formula; space group; functional; calculated band gap [eV]
NiZr2Se4; C2/m; HSE06 hybrid DFT; 0.0